Computed values

When an O atom (bonded to 2 In and 1 Ga at 1.83 to 2.22 Å) in amorphous mixed oxide of indium, gallium and zinc in the atomic proportions 3:2:1 (quenched structure 6, no defects) is calculated with LAK on r²SCAN geometries (remark: such values missed their lab check; a learned potential made the glass), the ¹⁷O C_Q is 4.86 MHz.

When interstitial Mn in Al8SbAs7 in F-43m (an ordered alloy) is calculated with DD-RSH-CAM (remark: a lower state may be missing; a further charge may be stable; this method missed its lab check), the highest thermodynamically stable charge state is 2 e and the lowest stable charge state is 0.00 e.

When a C atom (in CH3AlCl; bonded to 3 H and Al) of the adsorbed product of the step O-H* + AlMe2Cl → O-AlMeCl* + CH4 on hydroxylated hexagonal La2O3(0001) (10.0 OH/nm²) (coverage 0.83 × 10¹⁴ cm⁻²) is calculated with HSE06 ΔSCF on r²SCAN+rVV10 geometries (remark: not checked against measurements; one of several forms of this termination; the surface is metastable, as it has a lower form; the product may have lower forms; a little less sure, as it converged slowly), the C 1s core-level shift with respect to C bound to 3 H and Al in gaseous dimethylaluminum chloride is -2.35 eV.

We ran PBEsol ΔSCF on r²SCAN+rVV10 geometries on a B atom (bonded to 3 H, and to Si and 2 Ni of the surface) of intact adsorbed BH3 on NiSi(010) (clean surface, Pnma indexing, b = shortest axis) (coverage 0.89 × 10¹⁴ cm⁻²) (remark: its lab check passed, but had no case like this; the thin slab distorts; the surface is metastable, as it has a lower form) and found that its B 1s core-level binding energy (CLBE, Fermi-level reference, aligned to one measured peak) is 188.94 eV.

We ran DFT (r2SCAN) on the Fe_i defect in alpha-BeO (remark: a lower state may be missing) and found that its no. of unpaired electrons for defect charge +4 is 2, its no. of unpaired electrons for defect charge +1 is 3, its no. of unpaired electrons for defect charge 0 is 2, its no. of unpaired electrons for defect charge -2 is 0.0, its no. of unpaired electrons for defect charge -4 is 0.0 and its m_loc(Fe), q = +4, PAW-sphere projection is 1.72 μ_B.

When an O atom (bonded to 1 In and 3 Zn; 2.17 Å from the defect) at an O vacancy holding one H (charge +1; as H on metal; the missing O was bonded to 1 In and 3 Zn; nearest metals In at 1.8 Å, Zn at 2.1 Å, Zn at 2.2 Å, Zn at 2.2 Å and In at 3.3 Å) in non-crystalline In-Zn oxide of metal composition In:Zn = 1:3 is calculated with HSE06 on r²SCAN geometries (remark: such values missed their lab check; a learned potential made the glass), the ¹⁷O C_Q is -2.02 MHz.

We ran ωB97X-D3(BJ) on gaseous MnCp(CO)2(N2)⁺ (doublet, cation of: dicarbonyl(cyclopentadienyl)(dinitrogen)manganese) and found that its Hirshfeld charge of the manganese atom is 0.15 e, its Hirshfeld charge on the Cp ligand is 0.37 e, its net Hirshfeld charge of each carbonyl (CO) ligand is 0.14 e, its Hirshfeld charge on the N₂ ligand is 0.19 e, its Hirshfeld spin population ρ_spin(Mn) is 0.95 and its Hirshfeld spin population on the Cp ligand is 0.00.

When F_O-doped cubic SrTiO3 (Pm-3m) at 1.23% O-site occupancy (6.2×10^20 cm^-3) (periodic dopants in charge state q = 0, undoped lattice parameters from r2SCAN, w/o SOC) is calculated with DFT (r2SCAN) (remark: not checked against measurements; forms that distort the whole host were lower), the doping-induced valence band edge shift (aligned at the host cores) is -0.037 eV, the spectral weight PKm(k) of the valence band edge state is 99 %, the F character of the VBM is 0.1 %, the ΔE_CBM (doped minus undoped, host cores aligned) is 0.042 eV, the retained spectral weight at the conduction band minimum (CBM) is 99 % and the proportion of the CBM wavefunction residing on F is 0.0 %.

We ran hybrid DFT (HSE06) on C on N's site next to Ca on Al's site in wurtzite AlN in P63mc (charge +1, spin 1/2, about Cs symmetry, nucleus: Ca with 3 N at 2.17 to 2.23 Å and 1 C at 2.31 Å, part of the defect, 2.23 Å from the atom with the most spin) (remark: this charge is never the stable one) and found that its ∫(ρ↑ − ρ↓) dV over the atom's Voronoi cell is 0.048 electrons, its site-projected net spin of s character (PAW sphere) is 0.005 electrons, its p-orbital spin population in the atom's PAW sphere is 0.013 electrons and its Nd↑ − Nd↓ in the atom's PAW sphere is 0.033 electrons.

We ran r²SCAN with a full core hole on a random O atom in InGaZnO4 quenched into the amorphous state at 3 K ps⁻¹ (defectless) (remark: such values missed their lab check; a learned potential made the glass) and found that its centroid of the O K-edge X-ray absorption spectrum between 528 and 548 eV, broadened by 1 eV, aligned to the experimental peak of ZnO and averaged over the 4 sites where O is coordinated by 1 In, 1 Ga and 2 Zn is 538.46 eV and its E_centroid (O K-edge XAS, 528–548 eV, 1 eV broadening, calibrated to expt. ZnO peak, avg. of the 3 sites bonded to 1 In + 3 Zn) is 538.51 eV.

When a Si dangling bond back-bonded to three Si atoms near the SiO2/Si(001) interface (model 3) (0.8 Å into the Si from interface 2, total charge 0, reaction: Si• + H2O → Si-OH + H) is calculated with HISS (remark: one path at one site in one model; the bonds that change differ from those named; the released atom ends up bonded, not free; the reactants have a lower arrangement; not checked against measurements), the energy barrier from the initial state to the transition state is 1.04 eV.

When NaCl-type AlN with 4.17% Sr and 4.17% Hf substitution on the cation sublattice (zero pressure, one Al44Sr2Hf2N48 SQS) is calculated with DFT (r2SCAN) (remark: the same calculation in r2SCAN+rVV10 missed its lab check), the E − Ewz is 401.9 meV per formula unit.